Computed values

CH3C(O)O on Co(0001) by rev-vdW-DF2 → shortest O–Co bond length between adsorbate and surface 1.96 Å, longest C-H bond length in the adsorbate 1.10 Å, length of the C–C bond in the adsorbed state 1.50 Å, C–O bond distance in the adsorbate 1.27 Å